Task: estimate the CAM-B3LYP result for CS₂ [Cmce, orthorhombic] ((001)-plane biaxial strain: -0.8%).
Answer: calculated smallest direct gap 7.069 eV and median energy of the optical transitions 8.464 eV